Computed values

formula, symmetry, functional, remark, highest zone-center phonon frequency [cm⁻¹]
orthorhombic CaPa2N4, Cmcm, r2SCAN, without LO-TO splitting, 700